Computed values

[DFT-HSE06] rhombohedral silver gallium sulfide AgGaS2 (R-3m) (remark: doubtful: it includes the strain energy of another functional's geometry): relative total energy (P3m1 phase taken as zero) = -6.97 meV/atom
[WC] CuAu-type GaInAs2 (remark: doubtful: it includes the strain energy of another functional's geometry): relative total energy (P3m1 phase taken as zero) = -18.61 meV/atom